First-principles data

DFT-PBE gives the (11-20) facet of trigonal MnFeTe2 (space group P-3m1) (8.3 Å thin film) a largest local magnetic moment (spin contribution) of 3.706 Bohr magnetons.